Simulation summary

Sc₂TiO₅ in Cmc2₁ by DFT-r2SCAN => square root of the a-axis mean-square displacement of O at 298 K 0.094 Å, square root of the b-axis mean-square displacement of O at 298 K 0.073 Å, rms displacement of O along c at 298 K 0.071 Å
ZrMnSi in Pnma by DFT-r2SCAN => square root of the a-axis mean-square displacement of Zr at 298 K 0.058 Å, square root of the b-axis mean-square displacement of Zr at 298 K 0.061 Å, rms displacement of Zr along c at 298 K 0.060 Å, square root of the a-axis mean-square displacement of Mn at 298 K 0.068 Å, square root of the b-axis mean-square displacement of Mn at 298 K 0.069 Å, rms displacement of Mn along c at 298 K 0.063 Å
TlZn(SO₄)Cl in P2₁/c by DFT-r2SCAN => square root of the a-axis mean-square displacement of Tl at 298 K 0.174 Å, square root of the b-axis mean-square displacement of Tl at 298 K 0.209 Å, rms displacement of Tl along c at 298 K 0.193 Å, square root of the a-axis mean-square displacement of Zn at 298 K 0.145 Å, square root of the b-axis mean-square displacement of Zn at 298 K 0.122 Å, rms displacement of Zn along c at 298 K 0.139 Å
Ba₂SiO₄ in P2₁/m by DFT-r2SCAN => square root of the a-axis mean-square displacement of O at 298 K 0.114 Å, square root of the b-axis mean-square displacement of O at 298 K 0.128 Å, rms displacement of O along c at 298 K 0.114 Å
CsDyCdSe₃ in Cmcm by r2SCAN+rVV10 => square root of the a-axis mean-square displacement of Cd at 298 K 0.112 Å, square root of the b-axis mean-square displacement of Cd at 298 K 0.142 Å, rms displacement of Cd along c at 298 K 0.102 Å, square root of the a-axis mean-square displacement of Se at 298 K 0.104 Å, square root of the b-axis mean-square displacement of Se at 298 K 0.115 Å, rms displacement of Se along c at 298 K 0.105 Å
AgInGeS₄ in I-4 by r2SCAN+rVV10 => rms displacement of S along c at 298 K 0.139 Å, S RMS displacement ⊥ c at 298 K 0.123 Å
Ba2Sn3O8 in C2/m by DFT-r2SCAN => square root of the a-axis mean-square displacement of O at 298 K 0.091 Å, square root of the b-axis mean-square displacement of O at 298 K 0.088 Å, rms displacement of O along c at 298 K 0.087 Å
La(CN₂)Br in P2₁/m by DFT-r2SCAN => square root of the a-axis mean-square displacement of N at 298 K 0.077 Å, square root of the b-axis mean-square displacement of N at 298 K 0.101 Å, rms displacement of N along c at 298 K 0.104 Å, square root of the a-axis mean-square displacement of Br at 298 K 0.091 Å, square root of the b-axis mean-square displacement of Br at 298 K 0.101 Å, rms displacement of Br along c at 298 K 0.098 Å
Y₅Si₄ in P2₁/c by DFT-r2SCAN => square root of the a-axis mean-square displacement of Y at 298 K 0.083 Å, square root of the b-axis mean-square displacement of Y at 298 K 0.083 Å, rms displacement of Y along c at 298 K 0.085 Å, square root of the a-axis mean-square displacement of Si at 298 K 0.086 Å, square root of the b-axis mean-square displacement of Si at 298 K 0.087 Å, rms displacement of Si along c at 298 K 0.089 Å
La₂NHTe in I-4m2 by DFT-r2SCAN => rms displacement of La along c at 298 K 0.081 Å, La RMS displacement ⊥ c at 298 K 0.080 Å, rms displacement of N along c at 298 K 0.091 Å, N RMS displacement ⊥ c at 298 K 0.087 Å, rms displacement of H along c at 298 K 0.160 Å, H RMS displacement ⊥ c at 298 K 0.142 Å
Ni₂FeSbO₆ in R3 by r2SCAN+U => rms displacement of O along c at 298 K 0.072 Å, O RMS displacement ⊥ c at 298 K 0.067 Å
TlTmSe2 in R-3m by r2SCAN+rVV10 => rms displacement of Tl along c at 298 K 0.150 Å, Tl RMS displacement ⊥ c at 298 K 0.147 Å, rms displacement of Tm along c at 298 K 0.101 Å, Tm RMS displacement ⊥ c at 298 K 0.087 Å, rms displacement of Se along c at 298 K 0.097 Å, Se RMS displacement ⊥ c at 298 K 0.094 Å
HfCuSi₂ in P4/nmm by DFT-r2SCAN => rms displacement of Hf along c at 298 K 0.057 Å, Hf RMS displacement ⊥ c at 298 K 0.058 Å, rms displacement of Cu along c at 298 K 0.080 Å, Cu RMS displacement ⊥ c at 298 K 0.070 Å, rms displacement of Si along c at 298 K 0.078 Å, Si RMS displacement ⊥ c at 298 K 0.068 Å
NiAl2Cl8 in C2/c by r2SCAN+U+rVV10 => square root of the a-axis mean-square displacement of Ni at 298 K 0.139 Å, square root of the b-axis mean-square displacement of Ni at 298 K 0.151 Å, rms displacement of Ni along c at 298 K 0.112 Å, square root of the a-axis mean-square displacement of Al at 298 K 0.140 Å, square root of the b-axis mean-square displacement of Al at 298 K 0.151 Å, rms displacement of Al along c at 298 K 0.118 Å
Ca₂MgPt₂ in Immm by DFT-r2SCAN => square root of the a-axis mean-square displacement of Ca at 298 K 0.102 Å, square root of the b-axis mean-square displacement of Ca at 298 K 0.098 Å, rms displacement of Ca along c at 298 K 0.092 Å, square root of the a-axis mean-square displacement of Mg at 298 K 0.090 Å, square root of the b-axis mean-square displacement of Mg at 298 K 0.092 Å, rms displacement of Mg along c at 298 K 0.116 Å
ZrNi₂Si₂ in I4/mmm by DFT-r2SCAN => rms displacement of Zr along c at 298 K 0.071 Å, Zr RMS displacement ⊥ c at 298 K 0.065 Å, rms displacement of Ni along c at 298 K 0.074 Å, Ni RMS displacement ⊥ c at 298 K 0.067 Å, rms displacement of Si along c at 298 K 0.066 Å, Si RMS displacement ⊥ c at 298 K 0.067 Å